Computed values

crystal  symmetry  theory  result
F4 Sr1  C2/m  r2SCAN  hole effective mass at 7° from [10−1] 0.70 m₀; hole mass along the b-axis 13 m₀; hole effective mass at 10° from [101] 32 m₀
Cu2 S3 Ti1  Cmc21  r2SCAN  hole mass along the a-axis 0.50 m₀; hole mass along the b-axis 1.1 m₀; hole mass parallel to the c-axis 1.1 m₀
Hg2 I1 K1 O2  P6222  r2SCAN+rVV10  effective hole mass parallel to the ab plane 0.98 m₀
KTi(SO4)2·H2O  P21/m  r2SCAN+U  hole mass along the b-axis 5.5 m₀